| compound | space group | case | functional | remark | result |
|---|---|---|---|---|---|
| Si(110), with one F on each top Si atom | - | etch step (*Si)(*SiF)SiF2 + HF(g) → (*Si)SiF3 + *SiHF (HF breaking the Si-Si chain bond; once the site has reacted with 1 F2), 1.25 nm² cell | HSE06-D3(BJ)//r²SCAN+rVV10 with a ωB97M-V cluster correction | not checked against measurements | energy of adsorption before reaction (negative = favourable) -0.27 eV; E(product) − E(separated reactants) -1.16 eV |
| OOH* dissociation to OH* + O* at the (110) surface of tungsten | - | - | optB88-vdW//rev-vdW-DF2 | not checked against measurements | ΔE_rxn (species adsorbed separately) -5.46 eV |
| SiO2 on Si0.75Ge0.25(110) biaxially strained to the Si lattice constant | - | O atom (bonded to 1 H at 1.00 Å and 2 Si at 1.74 Å; bonded to the added H; 2.6 Å into the amorphous SiO2 from the interface) at interstitial H (charge +1; 3.0 Å into the amorphous SiO2 from the interface) in a stack | r²SCAN ΔSCF on HSE06 geometries | atoms' shifts narrowly missed their lab check; one small model of the interface | defect-induced shift in the O 1s binding energy of the same atom 3.57 eV |
| the reaction SiClI3* → SiClI2* + I* on Si-terminated TaSi2(10-12) | - | - | harmonic transition-state theory on optB88-vdW//rev-vdW-DF2 | the same calculation in rev-vdW-DF2 missed its lab check on barriers; the surface itself rearranges | log10(k_rev/s⁻¹) at 300 °C, per site at unit coverages -2.1 |
| single Mn atom on suspended single-layer 1H-MoSe2 with one V_Se in the top face | - | - | r²SCAN+rVV10 | not checked against measurements; assumes that the spin changes freely | ΔE‡ for downward passage through the sheet, relative to the landing site on the upper face 3.31 eV; bottom-to-top penetration barrier (Eb) from the as-landed adsorbed state 1.31 eV |
| aqueous Si-N acid hydrolysis of Si(NH2)2F-NHSiH3 (SiN cluster model) with H3O⁺ | - | plus 6 explicit H2O, etchant conc. 1 M, proceeding associatively | r²SCAN-D4/SMD//B3LYP-D4 | this method missed its lab check; the change with temperature is unreliable; probably overstates the barrier, as another protonated group would leave first; ωB97M-V's Si-N barriers are far below those from measured etch rates | log10 of the pseudo-first-order Eyring rate constant per bond in s⁻¹ at 80 °C and 1 mol/L etchant 9.1; log10 of the pseudo-first-order Eyring rate constant per bond in s⁻¹ at 160 °C and 1 mol/L etchant 8.4 |
| F-terminated m-ZrO2(-111) (18.0 F nm⁻²) | - | reaction Zr(py)* + pyridine(g) → Zr(py)2* (py = pyridine) at a top Zr atom (originally bonded to already come out onto the surface, 6.4 Å from its site, and has 6 F), reconstructed surface, 1.33 nm² cell | r²SCAN+rVV10 | not checked against measurements; crowded by its periodic images; includes a rearrangement of the surface; the surface has many rebuilt forms, and lower ones may exist; the surface is metastable, as it has a lower form | ΔE_rxn for the ligand-uptake step -1.82 eV |
| wurtzite Al0.75Sc0.25N with Ca on 4.17% of the cation sites and Zr on 4.17% of the cation sites | - | stress-free, one quasi-random Al32Sc12Zr2Ca2N48 cell | r²SCAN+rVV10 | this method missed its lab check | thickness-extensional coupling factor squared, k_t² 16.9 % |
| the gas-phase reaction B(nBu)Cl2 → BHCl2 + C4H8 | - | C4H8: 1-butene | transition-state theory on ωB97M(2)//PBE0-D3(BJ) | not checked against measurements | log10 k∞ (s⁻¹) at 200 °C -4.9; log10 k∞ (s⁻¹) at 300 °C -1.8; log10 k∞ (s⁻¹) at 400 °C 0.4 |
| aqueous cleavage of the Sn-O bond of Sn(OH)3-OGa(OH)2(H2O) (a cluster model of an oxide of In, Ga, Zn or Sn, such as IGZO or ITO) by oxalic acid | - | 3 added explicit waters, c(etchant) = 1 mol/L, via initial addition of the new group to the metal | LC-ωPBE-D3(BJ)/SMD//B3LYP-D4 | this method missed its lab check; the metal has fewer neighbors than in many solids, so may react far more easily than its film; the metal may hold too few waters; ωB97M-V's barriers on metals are below measured ones; forms with a further bridge, which can be much lower, were left out | Δ‡G at 25 °C (greatest increase from the reactants or any preceding local minimum) 49.0 kJ mol⁻¹; log10 of the pseudo-first-order Eyring rate constant per bond in s⁻¹ at 25 °C and 1 mol/L etchant 4.2 |
| the gas-phase reaction PtMe2(cod) + NH3 → PtMe(NH2)(cod) + CH4 | - | cod: 1,5-cyclooctadiene | ωB97M-V//PBE0-D3(BJ) | not checked against measurements; the barrier from the reactants' complex may be much higher | ΔH‡ (298 K), one step, relative to separated reactants 159.7 kJ mol⁻¹; Δ‡G (one step, 298 K, 1 bar, from separated reactants) 206 kJ mol⁻¹; Δ‡G (one step, 500 K, 1 bar, from separated reactants) 238 kJ mol⁻¹; Δ‡G (one step, 700 K, 1 bar, from separated reactants) 269 kJ mol⁻¹ |
| Ir(111)-(2×2) with 0.25 ML of O in fcc sites | - | O atom (bonded to S, and to Ir of the surface; one of 2 alike) of intact adsorbed SO2, coverage = 0.98/nm2 | PBEsol ΔSCF on r²SCAN+rVV10 geometries | a bond of the surface opens | BE(O 1s) relative to the Fermi edge with single-line experimental calibration 530.62 eV |
| P-doped silica glass (PSG, atomic P/Si = 1/8, Si32P4O74 supercell) | - | one HF molecule, lowest-energy solute site in one amorphous cell, centred 2.43 Å from the nearest atom of the solute-free host, minimum solute–host separation r(H–O) = 1.53 Å | rev-vdW-DF2 on r²SCAN+rVV10 geometries | not checked against measurements; the glass is a bond-switching model | incorporation energy relative to the isolated gas species (negative if bound) -0.67 eV |
| CH2CHC(O)CHCCHC* dissociation to CHCHC(O)CHCCHC* + H* at the (111) surface of nickel | - | - | RPBE//rev-vdW-DF2 | not checked against measurements | ΔE_rxn (species adsorbed separately) 0.16 eV |
| α-gallium(III) nitride | - | Ti incorporated on the Ga sublattice, charge 0, spin 1/2, about Cs symmetry, nucleus: Ga with 4 N at 1.94 to 1.96 Å, 3.23 Å from the atom with the most spin, mean of 2 alike | PBEsol on HSE06 geometries | the isotropic part lacks core polarization | ⁶⁹Ga isotropic hyperfine coupling 66.7 MHz; anisotropic part (A∥ − a_iso)/2 of the ⁶⁹Ga hyperfine interaction 1.74 MHz |
| Heusler Pd2ScAl | - | (111) single crystal, in-plane transport perpendicular to [10-1], fully diffuse surface scattering (p = 0) | r²SCAN + a Boltzmann size-effect model | not checked against measurements; its bulk resistivity comes from a calculation that missed its lab check; the lattice has imaginary phonons at 295 K in one or more functionals | thin-film resistivity at 295 K and 5 nm thickness 35.7 micro-ohm cm; thin-film resistivity at 295 K and 10 nm thickness 27.8 micro-ohm cm; thin-film resistivity at 295 K and 20 nm thickness 24.1 micro-ohm cm |
| Mn at the Σ3(111)[1-10] coherent twin boundary in fcc Cu | - | substitutional (Cu replaced), solute loading 1.51 atoms per nm² | r²SCAN | the solute's site lies off the boundary plane | nearest-neighbour Mn–Cu spacing (minimum) 2.55 Å; Bader charge of the Mn solute 0.70 e; expansion normal to the boundary relative to the clean boundary 0.03 Å; manganese solute magnetic moment 3.87 μ_B |
| gaseous GeMe2(OH)2⁺ | - | doublet, cation of: dihydroxydimethylgermane | ωB97X-D3(BJ) | - | shortest centre–ligand Ge–C bond distance 1.916 Å; longest Ge(center)–C(ligand) distance 2.254 Å; distance from the germanium centre to a ligand oxygen atom 1.724 Å; angle subtended at Ge by two C atoms 102 °; smallest C–Ge–O valence angle 98 °; ∠(C–Ge–O)_max 125 ° |
| gas-phase reaction YMe3 + H2O → YMe2(OH) + CH4 | - | - | CCSD(T)//PBE0-D3(BJ) | not checked against measurements | ΔH_rxn at 298 K -201.4 kJ mol⁻¹ |
| an N dangling bond (backed by two Si) with added F near the interface of nitrided SiO2 on Si(001) | - | 2.0 Å into the amorphous SiO2 from interface 2 | HSE06 | one site in one model; shallow levels aren't counted; a lower structure may be missing | defect charge stable across the Si bandgap 0.00 e |
| single gas-phase pair of neutral Te and Re atoms | - | lowest state found, E(AB) − E(A) − E(B) | scalar-relativistic MP2 | not checked against measurements; lacks spin-orbit coupling, which matters here | interaction energy ΔE_int at 1.1 Å 197.7 eV; interaction energy ΔE_int at 1.2 Å 128.7 eV; interaction energy ΔE_int at 1.3 Å 84.14 eV; interaction energy ΔE_int at 1.4 Å 54.77 eV; interaction energy ΔE_int at 1.5 Å 35.15 eV; interaction energy ΔE_int at 1.6 Å 21.47 eV |
| single Mo atom on freestanding monolayer 1H-MoS2 with an O_S substitutional defect in the upper face | - | landing site when arriving from above | r²SCAN+rVV10 | - | QTAIM charge of Mo 1.04 e; Hirshfeld magnetic moment of Mo 2.74 μ_B; total magnetic moment 4 μ_B; minimum Mo–O separation 2.10 Å; minimum Mo–S separation 2.25 Å; nearest-neighbour Mo-Mo distance 2.65 Å |
| Ti2CN | I41/amd | Si incorporated on the N sublattice, ordered phase of the alloy | RPBE on r²SCAN geometries | not checked against measurements | dissolution energy of Si with bulk Si and N2 as reference states 5.32 eV |
| product complex for the gas-phase ligand-exchange reaction SiF4 + AlH(CH3)2 → SiHF3 + Al(CH3)2F | - | S = 0 | ωB97X-D3(BJ) | - | relative entropy at 298 K and 1 bar (vs. separated reactants) -140.7 J/(mol K); F···Al separation in the additional bonding contact between the reactants 2.03 Å; Mayer bond index of the additional F–Al bond joining the two reactants 0.31; Hirshfeld charge of the first reactant fragment -0.14 e |